DFT results

Crystal; Symmetry; Method; Electron effective mass m* [m₀]
SrAg2GeSe2S2; C2, monoclinic; r²SCAN; 0.27
Zn3Mn2Si4O14; C2/c; r²SCAN+U; 7.90
C20H39N5O7; P1, triclinic; r²SCAN+rVV10; 35.00
K2RhH2F8; P21/c, monoclinic; r²SCAN; 34.00